Computed values

aniline adsorbed on fluorinated bixbyite In2O3(111), with 3.4 bridging F per nm², coverage 0.56 per nm², intact | r2SCAN+rVV10 | shortest bond from adsorbate N to surface In: 2.33 Å | shortest hydrogen bond (N-H···F, from the adsorbate's H to the acceptor): 1.86 Å | largest change in C-N bond length on adsorption: 0.026 Å | largest change in N-H bond length on adsorption: 0.017 Å